First-principles data

A 2D sheet of boron monoselenide (R3m) (4L) was studied in TASK, where its directionally averaged hole effective mass (harmonic mean) equals 7.343 m₀.
Within LDA, Cs2SnCl4Br2 (I4/mmm) (remark: doubtful) is found to have a directionally averaged hole effective mass (harmonic mean) of 1.605 m₀.
Within rVV10, a 2D sheet of 4H-cadmium dibromide (4L) (remark: doubtful: two programs disagree under rVV10) is found to have a directionally averaged hole effective mass (harmonic mean) of 3.267 m₀.
Within rVV10, MgBi2F12 (P-1) (remark: doubtful) is found to have a directionally averaged hole effective mass (harmonic mean) of 4.511 m₀.
MgHg4SeTe4 (Imm2) was studied in MGGAC, where its directionally averaged hole effective mass (harmonic mean) equals 0.200 m₀.
Within r²SCAN, ordered Hf0.5Zr0.5Se2 (Pc) is found to have a directionally averaged hole effective mass (harmonic mean) of 0.307 m₀ and an excess enthalpy over a mechanical mixture of Pca21 ZrSe2 and Pca21 HfSe2 of 0.267 meV/atom.
MgCd3SSe3 (Cm) was studied in r²SCAN, where its directionally averaged hole effective mass (harmonic mean) equals 0.387 m₀.
Within LDA, Pb6STe5 (P-3m1) is found to have a directionally averaged hole effective mass (harmonic mean) of 0.121 m₀.
Within MS1, Ba4SbBiO (I4mm) is found to have a directionally averaged hole effective mass (harmonic mean) of 0.266 m₀.
Within PBEsol, Li2Hf3ZrN6 (Cm) (remark: doubtful: it relaxed to a cell whose proportions differ from the given one's by over 8%) is found to have a directionally averaged hole effective mass (harmonic mean) of 0.752 m₀ and an excess enthalpy over a mechanical mixture of P-3m1 LiHf2N3 and P-3m1 LiZr2N3 of 0.358 meV/atom.
AgZn2TlS4 (I-42m) was studied in PBEsol, where its directionally averaged hole effective mass (harmonic mean) equals 0.169 m₀, its Voigt–Reuss–Hill shear modulus equals 22.22 GPa, its aggregate Young's modulus Y (VRH) equals 60.07 GPa, its elastic constant C11 equals 83.42 GPa, its elastic constant C12 equals 58.24 GPa and its elastic constant C13 equals 58.98 GPa.
ZrSOI2 (P-1) was studied in LDA, where its directionally averaged hole effective mass (harmonic mean) equals 1.381 m₀.
LaMnSbO6 (P312) was studied in vdW-DF-cx (remark: doubtful), where its directionally averaged hole effective mass (harmonic mean) equals 4.259 m₀.
Within mBEEF, Ba3La2Y2O9 (R3) is found to have a directionally averaged hole effective mass (harmonic mean) of 1.428 m₀.
Cd3HgSeS3 (Amm2) was studied in PBEsol (remark: doubtful: the gap is so narrow that the bands may be inverted), where its directionally averaged hole effective mass (harmonic mean) equals 0.110 m₀.
NaAlSe2 (C2/m) was studied in optB88-vdW, where its directionally averaged hole effective mass (harmonic mean) equals 1.585 m₀.
A sheet of Ga2SeS (R3m) (2 layers) was studied in r²SCAN+D3(BJ), where its directionally averaged hole effective mass (harmonic mean) equals 3.596 m₀.
Within HISS, CaGa2SnO6 (R-3) (remark: doubtful) is found to have a directionally averaged hole effective mass (harmonic mean) of 1.494 m₀.
Within r²SCAN, Rb2CaZn2S4 (C2/m) (remark: doubtful) is found to have a directionally averaged hole effective mass (harmonic mean) of 1.033 m₀.
Cs3TcO4 (I-42m) was studied in PBEsol (remark: doubtful), where its directionally averaged hole effective mass (harmonic mean) equals 3.579 m₀.
AgAuAl2O4 (P-6m2) was studied in r²SCAN, where its directionally averaged hole effective mass (harmonic mean) equals 0.482 m₀.
magnesium orthogermanate (Fd-3m) was studied in PBEsol, where its directionally averaged hole effective mass (harmonic mean) equals 0.897 m₀.
A 2D sheet of HfNAt (Pmmn) (1-layer slab) was studied in HSE06+D3 (remark: doubtful), where its directionally averaged hole effective mass (harmonic mean) equals 0.240 m₀.
Within r²SCAN, Ga5AlP4Sb2 (Cm) (remark: doubtful: the gap is so narrow that the bands may be inverted) is found to have a directionally averaged hole effective mass (harmonic mean) of 0.172 m₀.